OH-terminated bixbyite In$_{2}$O$_{3}$(111) with a bridging OH density of 3.4 nm⁻², surface In atom (bonded to 5 O, and to Cl of the adsorbate; 1.7 Å below the adsorbate-free surface's top heavy atom; one of 2 alike) beside reacted SiMe3Cl (split into C3H9Si (on O) and Cl (on In)), at a coverage of 0.56/nm² / r2SCAN ΔSCF on r2SCAN+rVV10 geometries (remark: its lab check passed, but had no case like this; its calibration, in a metal, may not carry over; other products may be lower) / binding energy E$_{b}$ of the indium 3d5/2 level with respect to the vacuum level of the surface without adsorbates (calibrated to one measured line): 448.67 eV